First-principles data

Tl3Sc3PaS8 in R-3m; r2SCAN+rVV10; computed least direct gap: 0.35 eV; computed band gap with spin-orbit coupling: 0.13 eV
Tm2ReC2 in Pnma; r2SCAN meta-GGA; elastic constant (C11): 271 GPa; elastic constant (C12): 57.3 GPa; elastic constant (C13): 87.2 GPa; elastic constant (C22): 311 GPa; elastic constant (C23): 67.8 GPa; elastic constant (C33): 254 GPa
Sc2PtS in Cmcm; r2SCAN meta-GGA; nearest neighbours (Sc–S): 2.63 Å; nearest neighbours (Sc–Pt): 2.67 Å
Ca(BF4)F in C2/c; r2SCAN meta-GGA; energy above hull: 74 meV/atom; cohesive energy: 5.36 eV/atom; density: 2.27 g/cm³
YZr9O20 in P1; r2SCAN meta-GGA; elastic constant (C11): 162 GPa; elastic constant (C12): 130 GPa; elastic constant (C13): 127 GPa; elastic constant (C22): 320 GPa; elastic constant (C23): 140 GPa; elastic constant (C33): 354 GPa
Pa2TeCl8 in C2/m; r2SCAN+rVV10; electron density of states mass: 21 m_e; effective density of conduction states at 300 K: 2.5e+21 per cm³; distance to the next conduction band: 0.00 eV; hole mass: 30 m_e; hole density of states mass: 12 m_e; effective density of valence states at 300 K: 1e+21 per cm³
CaPtGe in P21/c; r2SCAN meta-GGA; interband ε2 (0.5 eV): 19; interband ε2 (0.75 eV): 23; interband ε2 (1 eV): 27; interband ε2 (1.25 eV): 31; interband ε2 (1.5 eV): 28; interband ε2 (2 eV): 17
MoCoP in P-62m; r2SCAN meta-GGA; magnetisation: 0.064 T; spin polarisation at Fermi level: -21 %
LaNi2Si in R-3m; r2SCAN meta-GGA; computed band gap: 0.00 eV
K2IrO4 in C2/m; r2SCAN meta-GGA; computed least direct gap: 0.35 eV
Na3Mn2CrS6 in C2/m; r2SCAN meta-GGA; computed band gap: 0.25 eV
Pb2RhF7 in P21/c; HSE06 hybrid DFT; computed least direct gap: 3.91 eV; computed band gap with spin-orbit coupling: 3.79 eV; computed least direct gap with spin-orbit coupling: 3.79 eV
Mn4Fe2P3 in Amm2; r2SCAN meta-GGA; nearest neighbours (Mn–P): 2.25 Å; nearest neighbours (Fe–P): 2.39 Å
KMnIn2Cl5 in Cmc21; r2SCAN+U+rVV10; quadrupole coupling size (Mn): 16.7 MHz; highest NQR line (Mn): 4.48 MHz
MgVF5 in C2/c; r2SCAN+U; computed band gap: 1.94 eV
Sn2VF6 in C2/c; HSE06 hybrid DFT; computed band gap: 2.59 eV